DFT results

A neutral Cu-on-Ge antisite (CuGe) in Cu5Ge in #65 (36-atom host supercell) was studied in r²SCAN, where its average nearest-neighbor outward relaxation at the defect site equals -0.020 Å and its greatest distance moved by any host atom equals 0.037 Å.